Computed values

formula & symmetry & case & functional & remark & result \\
\hline
Zn5Mg2O7 & No. 44 & Al dopant on a Zn site (site 1 of 3), 1 in 10 & DFT-HSE06 & doubtful: it includes the strain energy of another functional's geometry & ΔE_sub -2.39 eV \\
Pt2ScY & No. 225 & (110) face, 4.8 Å film & PET-OMat-S (machine-learned potential) & - & surface energy 0.89 J m⁻² \\
MgP4 & No. 14 & - & SCAN+rVV10 & doubtful: it includes the strain energy of another functional's geometry & formation enthalpy -0.40 eV/atom \\
Zr3TiN4 & P-1 & neutral Zr vacancy (site 2 of 2), 32-atom cell & r²SCAN+D3(BJ)-ATM & - & N(E) within ~0.4 eV of E_F 0.300 states/eV per atom \\